crystal	space group	theory	incompressibility [GPa]	expt.
rutile HfO2	P42/mnm	r2SCAN+D3(BJ)-ATM	230	HfO2 (PbCl2 type, Pnma): bulk modulus = 340 GPa
Ca3PI3	Pm-3m	DFT-PBE	31	-
indium gallium aluminum antimonide (InGaAlSb3)	P3m1	DFT-PBE	43	-
3C-SiC	F-43m	SevenNet-l3i5 (machine-learned potential)	196	bulk modulus = 224 GPa (β (cubic))
PdPt3GeSi3	Pm	MACE-MPA-0 (machine-learned potential)	169	-
rock-salt PbSe	Fm-3m	DFT-PBEsol	54	bulk modulus = 48.5 GPa
Cu2ClI	P4mm	PBE+D3(BJ)	25	-
sodium niobium sulfide (NaNbS2)	P6_3/mmc	DFT-PBE	77	-
YScTi2O6	P21/c	MACE-MPA-0 (machine-learned potential)	137	-
Al2PAs	P3m1	PET-OMat-S (machine-learned potential)	74	-
MoNb2CN2	P3m1	DFT-PBEsol	316	-
Al3Ga2P4As	R3m	GFN1-xTB (tight binding)	68	-
Os4Hg3Si3	C2/m	PET-MAD-S 1.6 (machine-learned potential)	135	-
Pt2NCl	P-4m2	DFT-PBEsol	149	-
SnCsClI2	Pmmm	DFT-PBE	16	-
LiAsI4	C2/m	r2SCAN+D3(BJ)	16	-